Computed values

formula	symmetry	method	E_f [eV/atom]	experiment
hexagonal ErCuPb	P6_3mc	r²SCAN	-0.49	-
tetragonal MgAu5Zn	P4/mmm	r²SCAN	-0.28	-
TaFe2	Fd-3m	r²SCAN	-0.08	TaFe2 (P63/mmc): formation enthalpy = -57.8 kJ/mol
hexagonal Mg3Ru2Ga3	P-62m	r²SCAN	-0.20	-
rhombohedral Sc4NiIrCu2	R-3m	r²SCAN	-0.55	-
monoclinic Sr2CrSnO6	C2/m	r2SCAN+U	-2.57	-
BaPdScSe3	Pnma	r2SCAN+rVV10	-1.67	-
CoNiPd3	P21/m	r²SCAN	0.01	-
cubic ScMgNiPd	F-43m	r²SCAN	-0.55	-
orthorhombic AmSb3O9	Cmcm	r²SCAN	-1.87	-
PtZnGa	Cm	r²SCAN	-0.53	-
orthorhombic Cu5Ag	Pmmm	r²SCAN	0.07	-
tetragonal LaTiIr	P4/nmm	r²SCAN	-0.72	-
monoclinic Zr3PTe3	P2_1/m	r2SCAN+rVV10	-1.24	-
tetragonal ScNb2Ge2	P4/mbm	r²SCAN	-0.62	-
monoclinic Ta2VTe4	C2/m	r²SCAN	-0.45	-
triclinic C14H20CuN4O12Zn	P-1	r2SCAN+rVV10	-0.56	-
KBaNpO4	I4mm	r2SCAN+U	-2.99	-
monoclinic MnPaTiO6	C2/c	r2SCAN+U	-3.00	-
triclinic Ag5TeSe4	P-1	r²SCAN	0.00	-
orthorhombic chromium(III) oxide chloride	Pmmn	r2SCAN+U+rVV10	-1.94	formation enthalpy = -139 kcal/mol, or -2.01 eV/atom
hexagonal Cs5PdAs2	P6_3/mmc	r2SCAN+rVV10	-0.47	-
orthorhombic Fr3NaBr4	Cmmm	r2SCAN+rVV10	-1.83	-
hexagonal lanthanum dialuminide	P6/mmm	r²SCAN	-0.51	LaAl2 (Fd-3m): formation enthalpy = -36 kcal/mol (298 K)